Calculated properties

Within BEEF-vdW, a neutral Zn-on-Ge antisite defect in Ru$_{4}$Zn$_{2}$SnGe (P4/mmm) (32-atom supercell, referenced to the pure elements) (remark: doubtful: it includes the strain energy of another functional's geometry) is found to have a formation energy E$_{f}$ of 1.0 eV.